DFT results

* ordered InTe0.5Se0.5 (space group Ima2): HSE06 hybrid DFT theoretical bandgap 0.33 eV
* RuWO4 (space group I4_1md): DFT (PBEsol) arithmetic mean of the Voigt and Reuss shear moduli 103.9 GPa, E_VRH 276.4 GPa, highest zone-center phonon frequency of the computed cell 874.5 1/cm, Voigt-Reuss-Hill Poisson ratio ν_VRH 0.331, longitudinal sound velocity v_l (polycrystalline) 6.772 km s⁻¹, shear sound speed (polycrystalline) 3.406 km s⁻¹
* Be3Zn3S2Se4 (space group Cm): HSE12s theoretical lowest direct band-gap energy E_dir 3.636 eV
* Ba2AuBi (space group Fm-3m): DFT (PBEsol) bulk modulus K 35 GPa
* IrPdGeSi (space group Pmn2_1): r2SCAN meta-GGA electron-phonon resistivity at 300 K 35.6 μΩ cm
* TiIrCu4 (space group F-43m): r2SCAN meta-GGA λ_ep 0.388, mean free path l_e of conduction electrons at 300 K 3.119 nm
* PbSiO4 (space group P222_1): MS1 volume 18.3 A^3/atom
* Rb2CaZnF6 (space group Fm-3m): DFT (PBEsol) (remark: without LO-TO splitting) top zone-centre optical mode 491 1/cm
* Cd3Cu (space group Pmm2), lattice fixed to that of Ag3Cu: HSE06 hybrid DFT (remark: doubtful) ⟨v_F⟩ 13.26 10⁵ m/s
* full-Heusler HfNi2Sn (space group Fm-3m): DFT (PBEsol) electronic density of states near the Fermi level (within about 0.2 eV) 0.527 states/eV per atom, ⟨v_F⟩ 3.990 10⁵ m/s, orientationally averaged unscreened plasma frequency 4.107 eV, orientation-averaged ρλ product 13.37 10⁻¹⁶ Ω m²
* Zr2VN3 (space group Immm): DFT (PBEsol) (remark: without LO-TO splitting) top zone-centre optical mode 570 1/cm
* Na4H2O2BrCl (space group Pm): DFT-LDA mean high-frequency relative permittivity 2.660, mean long-wavelength refractive index 1.631
* TiTaGaAl (space group Pmmm): vdW-DF-cx (remark: without LO-TO splitting) top zone-centre optical mode 333 1/cm
* Sr2Ca4TeSe5 (space group C2), +3.38% shear, axes [100] and [010]: SevenNet-l3i5+D3(BJ) (machine-learned potential) strain energy 2.473 meV per atom, shear stress 0.840 GPa
* AgMg2BO4 (space group I-42m): DFT (PBEsol) lowest Γ-point phonon frequency excluding acoustic modes (imaginary reported as negative) 116.5 1/cm
* MgZnHgCl6 (space group Cm): DFT-LDA CBM effective mass 0.89 m_0